{"formula": "HfSSe", "sg": "Cm", "case": "sheet, 1 layer", "xc": "DFT-LDA", "electron affinity [eV]": 5.32}
{"formula": "rock-salt KCl", "sg": "Fm-3m", "case": "(001)-oriented surface, 12.5 Å slab", "xc": "HSE06 hybrid DFT", "electron affinity [eV]": 0.98, "measured": "KCl (Fm-3m): electron affinity = 0.38 eV (single crystal, additively coloured crystal with K colloids, 300-450 C, assuming metal work function 2.2 eV, electronic conductivity temperature dependence)"}
{"formula": "InGaS3", "sg": "R32", "case": "(10-10) surface, 7.4 Å film", "xc": "vdW-DF-cx", "electron affinity [eV]": 4.75}
{"formula": "MgO", "sg": "Fm-3m", "case": "(001) surface, 8.3 Å film", "xc": "r2SCAN meta-GGA", "electron affinity [eV]": 1.20, "measured": "MgO (Fm-3m): electron affinity = 1.2 eV"}
{"formula": "Sb2OS2", "sg": "C2/m", "case": "2D form, number of layers: 2", "xc": "HSE06@PBE", "electron affinity [eV]": 3.38}
{"formula": "Ga4P2AsSb", "sg": "R3m", "case": "(11-20) surface, 10.2 Å film", "xc": "PBE0", "electron affinity [eV]": 3.64}
{"formula": "ordered GaSe0.5S0.5", "sg": "Cm", "case": "2D form, number of layers: 4", "xc": "PBE+D3(BJ)", "remark": "doubtful", "electron affinity [eV]": 3.77}
{"formula": "ordered In0.5Ga0.5Se", "sg": "P-3m1", "case": "2D form, number of layers: 3", "xc": "r2SCAN+D4", "remark": "doubtful", "electron affinity [eV]": 4.52}